Computed values

CF adsorbed on TiN(111), with a full layer of NH in the places of the next N, coverage 1.08 per nm², intact; RPBE (remark: an idealized termination; at best metastable, as a reacted form is lower in r2SCAN+rVV10; a bond of the surface opens); length of the shortest adsorbate-to-surface C-Ti bond 2.15 Å